Computed values

PBEsol ΔSCF on r²SCAN+rVV10 geometries run on pristine Co(0001), surface Co atom (bonded to 9 Co, and to 2 C of the adsorbate; 0.2 Å above the adsorbate-free surface's top heavy atom) beside the adsorbed product of the step ZnEt* → Zn* + Et* (earlier: ZnEt2 dissociates at its bond to Et), coverage = 1.19/nm2 (remark: its lab check passed, but had no case like this; the product may have lower forms; about the mean of a spin-split line) finished: core-level Co 2p3/2 binding-energy shift (relative to the substrate's own line) = -0.14 eV
RPBE ΔSCF on r²SCAN+rVV10 geometries run on bare CoSi2(111) slab whose topmost trilayer is Si–Co–Si, surface Co atom (bonded to 7 Si, and to Sn of the adsorbate; 0.5 Å below the adsorbate-free surface's top heavy atom) beside reacted SnCl4 (split into Cl2Sn (on Co and Si) and 2 × Cl (on Co and Si)), coverage = 0.91/nm2 (remark: its lab check passed, but had no case like this; other products may be lower) finished: core-level Co 2p3/2 binding-energy shift (relative to the substrate's own line) = 0.21 eV